{"compound": "hydroxylated wurtzite ZnO(0001) (5.6 bridging OH/nm²)", "system": "surface Zn atom (bonded to 3 O, and to O of the adsorbate; 1.4 Å below the adsorbate-free surface's top heavy atom) beside the adsorbed product of the step O-H* + MoO2Cl2 → O-MoO2Cl* + HCl, coverage 0.92 per nm²", "method": "PBEsol ΔSCF on r²SCAN+rVV10 geometries", "remark": "its lab check passed, but had no case like this; the slab has an unscreened polarization field; the slab's own field lowers the top's lines by roughly 0.2 eV against the substrate's; the product may have lower forms", "binding energy offset of the zinc 2p3/2 photoemission peak from the substrate's own peak [eV]": 0.22}
{"compound": "bare amorphous InGaZnO4", "system": "surface Zn atom (bonded to 3 O, and to C of the adsorbate; 1.7 Å below the adsorbate-free surface's top heavy atom) beside reacted AlMe3 (split into C2H6Al (on O and Zn) and CH3 (on In)), coverage 0.86 per nm²", "method": "r²SCAN ΔSCF on r²SCAN+rVV10 geometries", "remark": "its lab check passed, but had no case like this; one small patch, and a learned potential made the glass; other products may be lower", "binding energy offset of the zinc 2p3/2 photoemission peak from the substrate's own peak [eV]": 0.85, "Zn 2p3/2 XPS shift due to initial-state effects, measured from the substrate's own peak [eV]": 0.80, "Zn 2p3/2 core-level shift from the substrate line (final-state part only) [eV]": 0.05}